First-principles data

When the (11-20) facet of Ag2Cu2Al (R3m) (film thickness 4.2 Å) is calculated with PBEsol, the work function is 4.5 eV.